Within ωB97M-V//ωB97X-D3(BJ), gaseous ZrCl3(OSiMe3) (name: trichloro(trimethylsiloxo)zirconium) is found to have a change in the cation's energy on relaxing from the neutral's geometry of -1.04 eV and a change in the anion's energy on relaxing from the neutral's geometry of -0.80 eV. Within ωB97M-V//ωB97X-D3(BJ), gaseous GeMe(vinyl) (name: methyl(vinyl)germanium) is found to have a change in the cation's energy on relaxing from the neutral's geometry of -0.46 eV and a change in the anion's energy on relaxing from the neutral's geometry of -0.12 eV. Within ωB97M-V//ωB97X-D3(BJ), gaseous RhCp(C2H4) (name: (cyclopentadienyl)(ethylene)rhodium) is found to have a change in the cation's energy on relaxing from the neutral's geometry of -0.39 eV and a change in the anion's energy on relaxing from the neutral's geometry of -0.38 eV. Within ωB97M-V//ωB97X-D3(BJ), gaseous YH2(NH2) (name: amidodihydridoyttrium) is found to have a change in the cation's energy on relaxing from the neutral's geometry (the cation is rearranged) of -2.46 eV and a change in the anion's energy on relaxing from the neutral's geometry of -0.22 eV. Within ωB97M-V//ωB97X-D3(BJ), gaseous C2F4 (name: tetrafluoroethylene) is found to have a change in the cation's energy on relaxing from the neutral's geometry of -0.60 eV. Within ωB97M-V//ωB97X-D3(BJ), gaseous MoCp(allyl) (name: (allyl)(cyclopentadienyl)molybdenum) (remark: a ground state's spin is unsure) is found to have a change in the cation's energy on relaxing from the neutral's geometry of -0.53 eV and a change in the anion's energy on relaxing from the neutral's geometry of -0.15 eV. Within ωB97M-V//ωB97X-D3(BJ), gaseous GeMe3Et (name: ethyltrimethylgermane) is found to have a change in the cation's energy on relaxing from the neutral's geometry of -1.05 eV. gaseous MoCpMe(CO)3 (name: tricarbonyl(cyclopentadienyl)(methyl)molybdenum) was studied in ωB97M-V//ωB97X-D3(BJ), where its change in the cation's energy on relaxing from the neutral's geometry equals -0.43 eV.